{"compound": "diffusion of the pair of substitutional P and a vacancy on Ni sites along the Σ5 (310)[001] symmetric tilt grain boundary in CsCl-type NiAl", "method": "r²SCAN", "remark": "not checked against measurements; a lower path may exist", "migration barrier (along [001]) [eV]": 1.38}
{"compound": "cubic CNb", "space_group": "No. 225", "system": "Mn diffusion via vacancies, on Nb's site, paired with a vacancy of Nb", "method": "PBEsol on r2SCAN geometries", "remark": "not checked against measurements; the ideal crystal is unstable in this method; activation energies built on it missed their lab check", "migration barrier (in all three dimensions) [eV]": 4.52, "top of the highest hop in which the guest moves (above the lowest guest-vacancy pair) [eV]": 2.39}
{"compound": "IrAl", "space_group": "Pm-3m", "system": "Ge migration by the vacancy mechanism, on Ir's site, paired with a vacancy of Ir", "method": "PBEsol on r2SCAN geometries", "remark": "not checked against measurements; an upper bound; activation energies built on it missed their lab check", "migration barrier (in all three dimensions) [eV]": 4.44, "top of the highest hop in which the guest moves (above the lowest guest-vacancy pair) [eV]": 1.11}
{"compound": "hexagonal AlCV2", "space_group": "No. 194", "system": "diffusion of interstitial Nb", "method": "RPBE on r2SCAN geometries", "remark": "not checked against measurements", "migration barrier (within the (001) plane) [eV]": 1.34, "upper bound on the migration barrier (in all three dimensions) [eV]": 4.65, "solution energy at the highest saddle (against bulk Nb) [eV]": 5.33}